Computed values

Mo2WC3 (P-6m2, No. 187), neutral H at an interstitial site (H(i)), supercell of 24 atoms; r²SCAN; density of states within about 0.4 eV of the Fermi level: 0.152 states/eV per atom
ordered CuAl0.5In0.5Se2 (I-4, No. 82); GGA-PBEsol; calculated band gap: 0.25 eV
Cu2O (Pn-3m), (111) surface, 7.5 Å film; GGA-PBEsol (remark: doubtful: it includes the strain energy of another functional's geometry); surface energy: 0.97 J/m2
SnCdIBr3 (Cm, No. 8); rev-vdW-DF2; mean electron effective mass: 0.54 m_e